{"formula": "slab model of the monoclinic HfO₂ (010) surface (P21/c, free-standing, 4 cation layers)", "case": "bare", "xc": "r²SCAN+rVV10", "remark": "not checked against measurements; it may have no barrier to the lower form; only metastable; the k-mesh can miss a band edge", "two-surface average ionization energy (IE) [eV]": 7.79, "mean electron affinity of the two faces [eV]": 3.67, "calculated band-gap energy (counting any surface states) [eV]": 4.1}
{"formula": "breaking of the Ge-H bond by aqueous OH⁻ in germanium modeled as the cluster Ge(GeH₃)₂F-H", "case": "3 further explicit waters, etchant at 1 mol/L, associative path", "xc": "ωB97M-V/C-PCM//B3LYP-D4", "remark": "this method missed its lab check; no saddle was found, so a constrained structure stands in for it", "relative free energy of TS2 at 25 °C (Ge-H cleavage, separated reactants taken as zero) [kJ mol⁻¹]": 90.3}
{"formula": "clean (111) surface of platinum", "case": "reaction Hf(NMe2)4 → C8H23HfN4* + H* (by C-H scission; Hf(NMe2)4 = tetrakis(dimethylamido)hafnium) at a full inhibitor layer of bis(dimethylamino)dimethylsilane (bound by SiMe2(NMe2)2 → SiC6H17N2* + ½ H2; 1.2 per nm²), 1.67 nm² cell", "xc": "r²SCAN+rVV10", "remark": "an unconfirmed saddle; other bonds change too", "net Bader charge of the reacting C atom at the TS [e]": 0.56, "net Bader charge of the reacting H atom at the TS [e]": -0.01}
{"formula": "monoclinic ZrO₂", "case": "Al_Zr, charge +1, spin 1, about C1 symmetry, nucleus: O with 1 Al at 2.10 Å and 2 Zr at 2.28 to 2.41 Å, with the most spin", "xc": "DFT-HSE06", "remark": "a lower, rearranged state exists", "¹⁷O HFC principal value Aii (lowest in magnitude) [MHz]": 32.8, "intermediate-magnitude principal value of the ¹⁷O hyperfine tensor [MHz]": 41.0, "¹⁷O HFC principal value Aii (greatest in magnitude) [MHz]": -154, "core-polarization contribution to the ¹⁷O isotropic hyperfine coupling constant [MHz]": 57.9}
{"formula": "the gas-phase ion-pair formation e⁻ + CH2FCN → CH2CN⁺ + F⁻ + e⁻", "case": "parent molecule: fluoroacetonitrile", "xc": "CCSD(T)//ωB97X-D3(BJ)", "remark": "not checked against measurements", "thermochemical reaction threshold ΔE(0 K) [eV]": 11.09}
{"formula": "dissociative electron ionisation of isolated W(N₂) (products: W⁺, N₂, 2 e⁻)", "xc": "ωB97M-V//ωB97X-D3(BJ)", "remark": "not checked against measurements; a ground state's spin is unsure", "thermochemical reaction threshold ΔE(0 K) [eV]": 8.31}
{"formula": "slab model of the monoclinic Hf₀.₅Zr₀.₅O₂ (1̄01) surface (P21/c, free-standing, 8 cation layers)", "case": "Hf and Zr in alternate planes, with 3 H2O taken up on each face per 35 Å² cell", "xc": "r²SCAN+rVV10", "remark": "not checked against measurements", "⟨M–OH⟩ bond length for surface OH shared by 3 metal centers [Å]": 2.31, "Bader group charge averaged over surface OH species with 3-fold cation coordination [e]": -0.71, "mean H₂O–cation bond distance for surface H₂O with 1 cation neighbour [Å]": 2.26, "mean net Bader charge of H₂O attached to 1 cation at the surface [e]": -0.02}
{"formula": "4H-SiC", "case": "Bi_Si, on the 2b site with 4 C neighbours at a mean 1.89 Å", "xc": "DD-RSH-CAM", "remark": "a lower state may be missing; a further charge may be stable; this method missed its lab check", "highest stable charge state [e]": 1, "lowest value of q among the stable charge states [e]": 0.00}
{"formula": "oxidation of the Si-Si linkage in Si(SiH₃)(OH)F-SiH₃ (a molecular model of silicon) in aqueous media with H₂O₂ as the oxidant", "case": "3 further explicit waters, etchant at 1 mol/L, multistep oxidation", "xc": "ωB97M-V/SMD//B3LYP-D4", "remark": "this method missed its lab check", "Gibbs energy change ΔG for forming the prereaction complex from the separated reactants at 25 °C [kJ mol⁻¹]": 22.1, "free energy ΔG of the reaction intermediate referenced to infinitely separated reactants (adduct, 25 °C) [kJ mol⁻¹]": 53.2, "Gibbs free energy of TS2 (Si–O formation, Si–Si and O–O cleavage, H transfer) relative to the separated reactants at 25 °C [kJ mol⁻¹]": 91.4, "G(product complex) − G(separated reactants) at 25 °C [kJ mol⁻¹]": -530.4}
{"formula": "the reaction SiN(CH3)2* + H* → HN(CH3)2* + Si* on Si-terminated TiSi(210) (axes b < c < a)", "xc": "optB88-vdW//rev-vdW-DF2", "remark": "not checked against measurements", "ΔE_rxn (species adsorbed separately) [eV]": 0.05}
{"formula": "the reaction H2* + Cl* → HCl* + H* on Si-terminated tetragonal WSi2(112)", "xc": "rev-vdW-DF2", "H···H distance in the TS, breaking bond [Å]": 1.01, "length of the forming H-Cl bond in the transition state [Å]": 1.60, "modulus of the imaginary harmonic frequency of the transition structure on a rigid slab [cm^-1]": 608, "net atomic Bader charges summed over the adsorbate in the transition state [e]": -0.62, "ZPE correction to Ea,fwd [eV]": 0.00}
{"formula": "B3 AlAs", "case": "O_As, charge +1, O relaxed off the site, no free-carrier scattering, 1e20 defects/cm³", "xc": "HSE06 (partly with r²SCAN force constants) + T-matrix and Boltzmann transport", "remark": "the same calculation in r2SCAN missed its lab check on dopants that give free carriers; the defect's scattering is probably a little low", "LTC at 300 K with a 20 nm boundary MFP [W/m-K]": 6.26, "LTC at 300 K with a 100 nm boundary MFP [W/m-K]": 12.0, "LTC at 300 K with a 1000 nm boundary MFP [W/m-K]": 21.0}
{"formula": "free-standing 2H-MoS₂ monolayer with Sn at the Mo site", "xc": "DFT-HSE06", "remark": "such sites, shapes and spins missed their lab check", "nearest-neighbor Sn–S distance in charge state +1 [Å]": 2.53, "net Bader charge of Sn in the +1 charge state [e]": 1.62, "nearest-neighbor Sn–S distance in charge state 0 [Å]": 2.50, "net Bader charge of Sn in the 0 charge state [e]": 1.65, "M_tot (spin only, q = -1) [Bohr magnetons]": 1, "nearest-neighbor Sn–S distance in charge state -1 [Å]": 2.48}
{"formula": "hydrogenated amorphous silicon carbonitride (SiCN:H) with 39% H (modelled as Si36N22C28H54)", "case": "one CH4 molecule, at one cell's bottleneck, in a ring of 12 Si, 5 C and 7 N atoms, centred 1.4 Å from the nearest atom of the undisturbed glass, closest contact H to H 1.85 Å, at the transition state", "xc": "r²SCAN+rVV10", "remark": "the glass is a bond-switching model", "13th highest harmonic vibrational wavenumber of the guest in the rigid glass [cm^-1]": 340, "14th highest harmonic vibrational wavenumber of the guest in the rigid glass [cm^-1]": 260}
{"formula": "rutile TiO2 with 2 Hf for Ti in 8 formula units", "case": "one quasi-random cell, stress-free, space group P1", "xc": "r²SCAN+rVV10", "remark": "not checked against measurements", "ECoN(Hf)": 6, "maximum displacement d_max of Hf from its ideal site [Å]": 0.03, "maximum displacement d_max of O from its ideal site [Å]": 0.12}
{"formula": "SiCl2F2 adsorbed on Si/Ti-terminated C54-TiSi2(131) (axes a < b < c)", "xc": "detailed balance with unit sticking on rev-vdW-DF2", "remark": "this method missed its lab check on binding energies", "log10(k_des/s⁻¹) at 200 °C": 9.9, "log10(k_des/s⁻¹) at 300 °C": 10.9, "log10(k_des/s⁻¹) at 400 °C": 11.6}
{"formula": "amorphous InGaZnO4", "case": "Ga atom (neighbours O at 1.84, 1.85, 1.88 and 1.89 Å; nearest metal Ga at 3.06 Å; 2.32 Å from the defect) at interstitial H (charge 0; as H on metal; nearest metals Zn at 2.0 Å, Ga at 2.3 Å, Ga at 2.5 Å, Zn at 2.6 Å and Zn at 2.7 Å)", "xc": "LAK on r²SCAN geometries", "remark": "a learned potential made the glass; the structure isn't a minimum in HSE06; this form is never the stable one in HSE06", "site-projected s spin magnetisation (PAW sphere) [electrons]": -0.004, "p-orbital spin population in the atom's PAW sphere [electrons]": -0.006, "atomic d spin population ρd within the PAW radius [electrons]": 0.000}
{"formula": "Ta_i in amorphous Ta₅₀N₃₂O₁₈", "case": "relaxed from the largest voids, mean over sites", "xc": "RPBE on r²SCAN geometries", "remark": "not checked against measurements; a learned potential made the glass", "dissolution energy relative to bulk Ta [eV]": 0.32}
{"formula": "the gas-phase reaction Ga(NMe2)3 → GaH(NMe2)2 + MeN=CH2", "xc": "PBE0-D3(BJ)", "remark": "not checked against measurements", "ΔH‡_298K for a single step [kJ mol⁻¹]": 184.3, "ΔS^‡ for one step at 298 K, 1 bar [J/(mol K)]": 4}
{"formula": "RuOF₃ + F⁺ dissociation channel of isolated RuOF₄⁺", "xc": "ωB97M-V//ωB97X-D3(BJ)", "remark": "not checked against measurements", "E_diss at 0 K [eV]": 7.98}
{"formula": "diamond cubic Si", "sg": "Fd-3m", "case": "Te on Si's site next to a vacancy of Si, net spin 1 μB at charge +1 and 2 μB at charge 0", "xc": "DFT-r2SCAN", "remark": "the spin is unsure; this method missed its lab check", "E(+/0) - E_VBM [eV]": 0.27, "E_CBM - E(+/0) [eV]": 0.50}
{"formula": "amorphous oxide with a metal composition of In:Ga:Zn = 5:1:6", "case": "In atom (bonded to 6 O at 2.12 to 2.52 Å), defect-free, quenched sample 1", "xc": "HSE06 on r²SCAN geometries", "remark": "such values missed their lab check, which had only other elements; a learned potential made the glass", "quadrupole coupling constant C_Q of ¹¹⁵In [MHz]": -214}
{"formula": "4H-SiC (P63mc) with P on 1.56% of the C sites (7.6×10²⁰ cm⁻³)", "case": "periodic array of neutral dopants, site beside 4 Si (hexagonal), at the undoped r2SCAN lattice, site symmetry 3m, no spin-orbit coupling", "xc": "DFT-r2SCAN", "remark": "the same calculation in HSE06 missed its lab check; another form is close in energy, and other methods may prefer it", "calculated change in Eg on adding as many electrons to the undoped host in jellium [eV]": -0.006, "conductivity effective mass of the undoped host with an equal electron concentration in jellium [mₑ]": 0.420, "bare plasma frequency ωp of the dopant-free host with equally many electrons in jellium [eV]": 1.58}
{"formula": "rutile TiO₂ codoped with 2 In_Ti and 2 Sb_Ti per 8 f.u.", "case": "lowest arrangement found, stress-free, space group C2/m, the ideal rutile cell's axes a ≤ b", "xc": "PBEsol on r²SCAN+rVV10 geometries", "remark": "this method missed its lab check", "electronic dielectric constant along a": 5.44, "ε∞ (E ∥ b)": 5.44, "high-frequency dielectric constant along c": 6.46}